Simulation summary

Task: estimate the r2SCAN result for Hf2TiCo2Pd2As4 (Pm).
Answer: net magnetization 0.091 T and spin polarisation at the Fermi level -65 %

Task: estimate the r²SCAN+U result for Cs4PuF7 (C2/m).
Answer: net magnetization 0.18 T

Q: What does r2SCAN give for orthorhombic Sc$_6$Co$_5$Ga (Immm)?
A: The net magnetization is 0.17 T and the spin polarisation at the Fermi level is 19 %.

Q: What does r2SCAN give for orthorhombic NiPt$_3$ (Imm2)?
A: The net magnetization is 0.37 T and the spin polarisation at the Fermi level is -28 %.

Task: estimate the r2SCAN result for hexagonal SrSc$_5$In$_3$ (P6$_3$/mcm).
Answer: net magnetization 0.094 T and spin polarisation at the Fermi level 71 %

Task: estimate the r²SCAN+rVV10 result for Am2Se2S (Cmcm).
Answer: net magnetization 1.09 T and spin polarisation at the Fermi level 100 %

Task: estimate the r²SCAN+rVV10 result for orthorhombic RbCu$_4$Br$_7$ (Pmn2$_1$).
Answer: net magnetization 0.072 T and spin polarisation at the Fermi level -96 %

Q: What does r²SCAN+rVV10 give for PuZnCsTe₃ (Cmcm, orthorhombic)?
A: The net magnetization is 0.26 T.

Task: estimate the r2SCAN result for hexagonal BaPtPbH$_2$ (P6$_3$/mmc).
Answer: net magnetization 0.077 T and spin polarisation at the Fermi level 18 %

Task: estimate the r²SCAN+U result for CaInMoF6 (P-31c).
Answer: net magnetization 0.21 T

Task: estimate the r²SCAN+U result for triclinic Na$_2$Ni$_3$O$_6$ (P$\bar{1}$).
Answer: net magnetization 0.20 T and spin polarisation at the Fermi level 100 %

Q: What does r²SCAN+U+rVV10 give for Na2CaMnCl6 (R3)?
A: The net magnetization is 0.24 T.